Dy1 I1 O6 Sr1 in P-31c by r2SCAN shifted to the HSE06 gap (remark: 4f levels left out) => onset of direct absorption at 1 per μm 5.08 eV, calculated onset above band gap 0.54 eV, onset of direct absorption at 10 per μm 5.51 eV, direct absorption at 589 nm 0.00 per μm, efficiency of an ideal solar cell 0.5 μm thick by direct absorption 0.0 %
C6H8KNO4 in C2/c by r2SCAN+rVV10 => mean Bader basin volume (K) 18.8 Å³, mean Bader basin volume (C) 9.1 Å³, mean Bader basin volume (O) 15.6 Å³, mean Bader basin volume (N) 7.6 Å³, mean Bader basin volume (H) 6.6 Å³
Ag1 Cr1 O4 in P21/c by r2SCAN shifted to the HSE06 gap => refractive index at 589 nm (along b) 2.32, refractive index at 589 nm (nearly perpendicular to the ab plane) 2.64, refractive index at 589 nm (at 7° from a) 3.31
SnGe(PO4)2 in C2/m by HSE06 hybrid DFT => calculated band gap 5.28 eV
N2 Nb1 Ti1 in P4/mmm by r2SCAN meta-GGA => absorption of a small sphere in water (400 to 700 nm) 45 μm²/μm³, absorption of a small sphere in water (700 to 1350 nm) 0.98 μm²/μm³
C20H12FeN8Pd in P-1 by r2SCAN+rVV10 => hole mass (at 14° from b) 2.4 m_e, hole mass (at 14° from a) 3.1 m_e
Cu4 Ga2 Zn3 in R-3m by r2SCAN meta-GGA => mean Bader charge (Cu) -0.24 e, mean Bader charge (Zn) 0.19 e, mean Bader charge (Ga) 0.20 e
Ag1 Al3 Ge2 La3 in P-62m by r2SCAN meta-GGA => mean Bader charge (La) 1.35 e, mean Bader charge (Ag) -1.49 e, mean Bader charge (Al) 0.23 e, mean Bader charge (Ge) -1.62 e
Co1 Ge1 Ni1 Ti1 in F-43m by r2SCAN meta-GGA => mean Bader basin volume (Ti) 9.3 Å³, mean Bader basin volume (Co) 12.7 Å³, mean Bader basin volume (Ni) 12.6 Å³, mean Bader basin volume (Ge) 15.0 Å³
C12H8Cl2MnN4 in P21/c by r2SCAN+rVV10 shifted to the HSE06 gap => refractive index at long wavelengths 1.79, electronic permittivity 3.20, refractive index at 589 nm 1.83, birefringence at long wavelengths 0.395, birefringence at 589 nm 0.434, Abbe number 25
Ag2 Au3 Pd1 in P21/m by r2SCAN meta-GGA => electrons per atom (filled shells, Pd 4d) 9.5, band centre from the Fermi level (filled shells, Pd 4d) -2.16 eV, electrons per atom (filled shells, Ag 4d) 9.9, band centre from the Fermi level (filled shells, Ag 4d) -4.52 eV, electrons per atom (filled shells, Au 5d) 9.8, band centre from the Fermi level (filled shells, Au 5d) -4.24 eV
As2 C2 Nb3 Ti1 in P3m1 by r2SCAN meta-GGA (remark: metallic, and in good metals electrons carry most of the heat) => bulk over shear modulus 1.55, longitudinal sound speed 7.25 km/s, transverse sound speed 4.27 km/s, mean sound speed 4.73 km/s, Debye temperature 584 K, minimum lattice thermal conductivity 1.5 W/(m K)